Calculated properties

At the PBEsol at r2SCAN's lattice level, the S-vacancy pair (S$_{\mathrm{N}}$–Vac$_{\mathrm{N}}$) in gallium nitride (C1 geometry, q = +1) shows a ⟨d(S–Ga)⟩ over 4 Ga neighbors of the defect S of 2.281 angstrom.